Computed values

[v2-sregTM] Zr2VW (space group R-3m): N(E) within ~0.4 eV of EF = 1.296 states/eV per atom, highest spin magnetic moment among all atomic sites = 1.923 Bohr magnetons
[evGW@r2SCAN] S1 Sb2 Se1 Te1 (space group P21/m), +1% biaxial strain parallel to (010): theoretical band-gap energy = 0.5 eV
[r2SCAN+rVV10] Zr3S2Se4 (space group P-3m1): average volume per atom = 25 Å3/atom
[DFT-r2SCAN] Ca4 Fe1 N2 Ni1 Pt2 (space group I4/mmm), +1.6% biaxial strain parallel to (001): average volume per atom = 18 Å3/atom